ωB97M-V//ωB97X-D3(BJ) gives the gas-phase dissociation Ir(O2CH)⁺ → Ir + O2CH⁺ (rearranged) (remark: not checked against measurements) a dissociation energy at 0 K of 2.72 eV. RPBE ΔSCF on r2SCAN+rVV10 geometries gives a C atom (bonded to O and Co, and to 2 Ru and Al of the surface; one of 3 alike) of intact adsorbed dicobalt hexacarbonyl tert-butylacetylene on bare, unpassivated (110) RuAl (adsorbed at a surface density of 1.00 × 10¹⁴ per cm²) (remark: not checked against measurements; at best metastable, as a reacted form is lower) a core-level C 1s binding-energy shift (relative to C bonded to O and Co in gaseous CCTBA, after adding the adsorbate-free surface's work function) of -2.94 eV. r2SCAN+rVV10 predicts that TiCl4 adsorbed on a full inhibitor layer of bis(dimethylamino)dimethylsilane (bound by SiMe2(NMe2)2 + H* → SiC4H12N* + C2H7N; 2.0 per nm²) on amorphous TiO2 with 4.1 OH/nm² (supercell area of 1.46 nm²) (remark: one patch of a glass that a learned potential made) has a shortest distance from the molecule's Cl to the surface's Ti of 3.61 Å, a height of the precursor's Ti above the undisturbed layer's top heavy atom of -0.3 Å and a net Bader charge of the adsorbed molecule of 0.00 e. r2SCAN + Landauer transport predicts that Zn at the Σ5 [001] symmetric tilt grain boundary with (210) boundary plane in fcc Cu (substituted for Cu, areal solute concentration 1.17 atoms/nm²) (remark: this method missed its lab check on pure metals' clean boundaries; may not be converged) has a specific resistance added to the clean boundary's of -0.010 fΩ m², a specific resistance of 0.131 fΩ m², a mean electron reflection probability of 13.2 % and a Landauer conductance per area of 1.004 ×10¹⁵ S/m². rev-vdW-DF2 on r2SCAN+rVV10 geometries gives one Ni atom on free-standing monolayer 1T-SnS2 with one S vacancy in the upper face (remark: the same calculation in r2SCAN+rVV10 missed its lab check) a binding energy (at its deepest site, against the free atom, positive if bound) of 5.23 eV, an energy relative to the free atom (at the transition state for passing through) of -3.13 eV, an energy relative to an adatom on the pristine sheet (at its deepest site) of -0.62 eV and an energy relative to an adatom on the pristine sheet (at the transition state for passing through) of 1.48 eV. HSE06 gives H interstitial near the amorphous ZrO2/amorphous SiO2 interface (0.8 Å deep in the amorphous SiO2 measured from interface #1, number of bonds: 1 to O for charge +1 e, 1 to Zr for charge -1 e) (remark: one site in one model) a net spin moment (charge state -1) of 0.00 μB, a length of the H atom's shortest bond, to Zr (charge state -1) of 1.813 Å and an intrinsic atomic orbital (IAO) charge of the H atom (charge state -1) of -0.26 e. ωB97M-V//ωB97X-D3(BJ) predicts that gaseous Sn(SiH3)4 (name: tetrakis(silyl)tin) (remark: not checked against measurements) has a vertical ionization energy of 9.23 eV, an adiabatic ionization energy of 8.38 eV, an adiabatic electron affinity of 0.52 eV and an anion vertical detachment energy of 1.76 eV. r2SCAN+rVV10 predicts that the reaction Hf(NMe2)4 → HfC8H24N4(H)* (in which the surface's O-H bond parts, with what it took from the surface in brackets; Hf(NMe2)4 = tetrakis(dimethylamido)hafnium) at a full inhibitor layer of trimethoxy(phenyl)silane (bound by SiPh(OMe)3 + H* → SiC8H11O2* + CH4O; 2.5 per nm²), less one molecule per cell, on amorphous HfO2 with 6.7 OH/nm² (supercell area of 1.19 nm²) (remark: one patch of a glass that a learned potential made; the reference layer relaxed to a lower form) has a reacting N-H distance at the transition state of 1.23 Å and a reacting O-H distance at the transition state of 1.29 Å. ωB97M-V/C-PCM//B3LYP-D4 gives the aqueous reaction HF + B(NH2)2(NHB(OH)2) → B(NH2)3 + BF(OH)2 (undissociated molecules at 1 mol/L in pure water, no explicit solvent) (remark: ωB97M-V favors borates' fluorination far too much, to judge by measurements) a Gibbs energy of reaction at 25 °C of -51.4 kJ/mol. r2SCAN gives ZrO2 (Pca2₁) ((001) layer, +1% biaxial strain, lowest polarization-inversion path found with no constraint on the path, 32 formula units) (remark: not checked against measurements) a switching barrier of 38.1 meV per formula unit. PBE0-D3(BJ)//ωB97X-D3(BJ) predicts that the gas-phase ion-pair formation e⁻ + SiH2(OMe) → SiH2⁻ + OCH3⁺ (rearranged) + e⁻ (remark: not checked against measurements) has a thermochemical threshold energy at 0 K of 9.84 eV. PBEsol (partly with r2SCAN force constants) + T-matrix and Boltzmann transport gives Br on O's site in alpha-Al2O3 in R-3c (charge +1, no free-carrier scattering, 1e20 defects/cm³) (remark: the same calculation in r2SCAN missed its lab check on dopants that give free carriers; the defect's scattering is probably a little low) a lattice thermal conductivity at 300 K (perpendicular to c) of 26.7 W/(m K) and a lattice thermal conductivity at 300 K (along c) of 26.8 W/(m K). r2SCAN gives migration of the Ti interstitial in ditantalum nitride in P-31m (remark: not checked against measurements; a lower, disordered structure isn't counted; a lower path may be missing) a migration barrier (within the (001) plane) of 1.00 eV, a migration barrier (in all three dimensions) of 1.04 eV and a solution energy at the highest saddle (against bulk Ti) of 7.94 eV. LAK on r2SCAN geometries gives an O atom (bonded to 2 In and 1 Ga; 3.24 Å from the defect) at an O vacancy holding two H (charge +2; as one H on metal and a hydroxyl; the missing O was bonded to 2 In and 2 Ga; nearest metals Ga at 1.8 Å, Ga at 2.2 Å, In at 2.4 Å, In at 2.5 Å and Zn at 3.5 Å) in a-In–Ga–Zn–O with cation ratio In:Ga:Zn = 4:2:3 (remark: such values missed their lab check; a learned potential made the glass) a quadrupole coupling C_Q of ¹⁷O of 3.88 MHz. r2SCAN+rVV10 gives the Sr2SnO4 member of the Ruddlesden-Popper homologous series (unstressed P42/ncm structure) (remark: not checked against measurements) a share of O in the valence band edge of 0.96, a share of O in the conduction band edge of 0.45, a share of Sn in the conduction band edge of 0.36 and a share of Sr in the conduction band edge of 0.20. LDA gives perovskite BaSnO3 ((110) film at +2% biaxial strain, space group Ibam) (remark: not checked against measurements) a calculated band gap of 0.99 eV. CCSD(T)//PBE0-D3(BJ) predicts that the gas-phase reaction GaBr3(OMe2) → GaBr3 + Me2O has a bond dissociation enthalpy at 298 K of 99.2 kJ/mol. ωB97M-V//ωB97X-D3(BJ) predicts that the gas-phase dissociative ionization e⁻ + MoOBr2 → MoOBr + Br⁺ + 2 e⁻ (remark: not checked against measurements) has a thermochemical threshold energy at 0 K of 15.44 eV. r2SCAN+rVV10 predicts that single Zn atom on freestanding graphene with an alternating N/O-substituted divacancy of 4 rim atoms (remark: not checked against measurements; leaving the opening costs more) has a barrier to pass through the sheet from its deepest site of 0.52 eV. HSE06 predicts that the potassium gold germanide K4Au7Ge2 in R-3m (DFT-r2SCAN optimised crystal structure) has a mean Fermi velocity of 6.24 ×10⁵ m/s. transition-state theory on HSE06-D3(BJ)//r2SCAN+rVV10 gives the reaction MoCl5 → MoCl4* + Cl* at a full inhibitor layer of butanethiol (bound by BuSH + OH* → C4H9S* + H2O; 4.1 per nm²) on OH-terminated a-MoO3 (4.1 OH/nm²) as a model for molybdenum native oxide (supercell area 1.46 nm², p_gas = 10 Pa) (remark: not checked against measurements; a product has no bond to the surface, and might desorb; a surface atom is drawn up, over an unknown barrier; includes a rearrangement of the surface; its electronic state is in doubt; may be too low, as electrons probably enter the slab's coarsely sampled conduction band; no saddle was found; one patch of a glass that a learned potential made; other bonds change too; the product can fall back, so it assumes a further step that takes 1 s; the products lie above the transition state; with estimated vibrations) a log10 of the net rate per site in s⁻¹, ignoring competing reactions (250 °C) of -13.2, a log10 of the net rate per site in s⁻¹, ignoring competing reactions (400 °C) of -13.3 and a log10 of the net rate per site in s⁻¹, ignoring competing reactions (550 °C) of -13.3. LDA predicts that a parallel bilayer of PtSe2 on GaSe midway between AbbA BcA and AbbA CaB stacking (sites labeled bottom to top, uppercase for anions and lowercase for cations, strained to the same lattice parameter) (remark: not checked against measurements) has an energy relative to AbbA BcA stacking of 20.51 meV per unit cell, an interlayer spacing between the facing atomic planes of 3.066 Å and an electrostatic potential step (vacuum above minus below) of -183.4 mV. LAK with a full core hole on r2SCAN geometries predicts that an O atom (neighbours Ga at 1.82 Å (which has 4 O), Zn at 1.95 Å (4 O), Zn at 1.98 Å (4 O), In at 2.48 Å (5 O)) in amorphous form of InGaZnO4 (no defects, quench #4, broadening = 1 eV, energy calibrated to expt. ZnO peak) (remark: such values missed their lab check; a learned potential made the glass) has an onset of the O K-edge absorption (where the cross-section reaches 0.25 Mb) of 532.21 eV, a centroid of the O K-edge absorption (over 528 to 548 eV) of 538.57 eV, a peak energy of the O K-edge absorption (1st of 3 peaks) of 535.6 eV, a peak energy of the O K-edge absorption (2nd of 3 peaks) of 538.3 eV and a peak energy of the O K-edge absorption (3rd of 3 peaks) of 540.5 eV. PBE0-D3(BJ)/SMD//B3LYP-D4 with no outer waters gives the aqueous equilibrium [SnF(OH)5]²⁻ + HF ⇌ [SnF2(OH)4]²⁻ + H2O (remark: not checked against measurements, and ωB97M-V/SMD's mean absolute error on binding constants is 8.1 log units) a log10 of the equilibrium constant at 25 °C of 10.5. HSE06 gives an As dangling bond (backed by one As, one Ga and one In) near the interface of Al2O3 on As-terminated In0.5Ga0.5As(001) (1.3 Å into the In0.5Ga0.5As from interface 2, the lower As-terminated (001) face of In0.5Ga0.5As against Al2O3, Fermi level at the VBM of In0.5Ga0.5As, against H2 molecules) (remark: one site in one model; the defect moves or rebonds away from this site; not checked against measurements) a formation energy from the H-passivated site (charge +1) of 0.70 eV. harmonic transition-state theory on r2SCAN+rVV10//rev-vdW-DF2 predicts that SiClF* dissociation to SiCl* + F* over the Ru/Si-terminated CsCl-type RuSi(110) slab (remark: the same calculation in rev-vdW-DF2 missed its lab check on barriers) has a log10 of the forward rate constant in s⁻¹ (200 °C) of 3.5, a log10 of the forward rate constant in s⁻¹ (300 °C) of 5.1, a log10 of the forward rate constant in s⁻¹ (400 °C) of 6.2 and a log10 of the backward rate constant in s⁻¹ (300 °C, per site at unit coverages) of 11.6. scalar-relativistic r2SCAN gives a two-atom system of uncharged Cr and Pb in free space (lowest electronic state found, relative to the separated-atom limit) (remark: not checked against measurements) an interaction energy (0.7 Å apart) of 785.0 eV, an interaction energy (0.8 Å apart) of 467.4 eV and an interaction energy (0.9 Å apart) of 292.8 eV. r2SCAN+rVV10 predicts that V_N–Si_B pair in isolated 1L h-BN (remark: a lower bound, as the guest's own compounds aren't counted; not checked against measurements) has a formation energy when neutral (B-rich, with Si from diamond-structure Si) of 4.79 eV and a formation energy when neutral (N-rich, with Si from diamond-structure Si) of 4.79 eV. r2SCAN+SOC + Boltzmann transport gives intermetallic Li2AuIn in F-43m (remark: the same calculation in r2SCAN missed its lab check) a phonon-limited resistivity at 295 K of 9.39 μΩ cm, a phonon-limited resistivity at 373 K of 12.1 μΩ cm and a phonon-limited resistivity at 673 K of 22.3 μΩ cm. r2SCAN ΔSCF predicts that an O atom (bonded to 3 Al at 1.81 to 1.82 Å; 3.7 Å into the amorphous Al2O3 from the electrode's outer plane) in a stack of amorphous Al2O3 film with TaN(001) top and bottom electrodes and 4.8 × 10¹⁴ cm⁻² of extra oxygen (remark: atoms' shifts narrowly missed their lab check; one small model of the interface; the stack has a lower, rebuilt form; the shift's zero is unsure by a few tenths of an eV) has a core-level O 1s binding-energy shift (relative to the mean line 3 to 5.5 Å from the metal in the amorphous Al2O3) of 0.43 eV. r2SCAN-D4//PBE0-D3(BJ) gives the gas-phase reaction SiF3CH3 → CH3 + SiF3 a reaction enthalpy at 298 K of 398.3 kJ/mol. r2SCAN predicts that wurtzite GaN with La on 8.33% of the cation sites ((0001) film at +1% biaxial strain, one quasi-random Ga44La4N48 cell, single domain) (remark: the same calculation in r2SCAN+rVV10 missed its lab check) has a piezoelectric constant d33,f of a clamped film (along its normal) of 3.07 pm/V.